1. CoAg3Zn4 intermetallic (P4/mmm), (1 1 0) facet, 8.0 Å thick film: r2SCAN mean nearest-neighbour distance 2.624 angstrom, separation of the film's two opposite outermost atomic planes 6.293 angstrom, shortest interatomic distance 2.432 angstrom
2. FeSi2 (iron silicide), (110) surface slab, around 8 Å in thickness: WC work function φ 4.8 eV